Simulation summary

With AM05, we obtain for Ga3Al3As5P (space group Cm) (remark: doubtful: it includes the strain energy of another functional's geometry) a ΔE$_{mix}$ vs. P1 GaAlAs$_{2}$ and P1 GaAlP$_{2}$ of 5.945 meV/atom.

With r²SCAN, we obtain for Ga$_{3}$Al$_{3}$As$_{2}$P$_{4}$ (space group Cm) (remark: doubtful: it includes the strain energy of another functional's geometry) a ΔE$_{mix}$ vs. P1 GaAlAs$_{2}$ and P1 GaAlP$_{2}$ of 6.179 meV/atom.